DFT results

BLYP gives hexagonal boron nitride (under biaxial strain of +2% in the (0001) plane) an electron effective mass of 0.53 electron masses.
GGA-PBE gives SnZrHf₂O₈ (space group #160) an electron effective mass of 1.18 electron masses.
r²SCAN gives Mg5Zn2O7 (space group Immm) an electron effective mass of 0.35 electron masses.
PBE+D3 predicts that monoclinic zinc diphosphide has an electron effective mass of 0.29 electron masses.
GGA-PBEsol gives scandium oxide (space group #167) an electron effective mass of 1.64 electron masses.
PBEsol+D3 gives Ga₂InLuO₆ (space group #146) (under biaxial strain of +1.6% in the (0001) plane, other dimensions fixed) an electron effective mass of 0.24 electron masses.
GGA-PBEsol gives HfGe₂SiO₈ (space group #47) (+0.5% [001] uniaxial strain) an electron effective mass of 0.34 electron masses.
LAK gives TiCdAs₂ (space group #160) an electron effective mass of 1.14 electron masses.
GGA-PBE gives AgK₂SbS₄ (space group #70) an electron effective mass of 0.40 electron masses.
GGA-PBE predicts that Cu₃CsS₂ (space group #164) (-4.5% [11̄00] uniaxial strain) (remark: doubtful) has an electron effective mass of 0.48 electron masses.
GGA-PBEsol predicts that B₂Te₅ (space group #87) has an electron effective mass of 0.33 electron masses.
GGA-PBEsol gives AlGa₄P₄As (space group #44) (under biaxial strain of +1.6% in the (001) plane) an electron effective mass of 0.31 electron masses.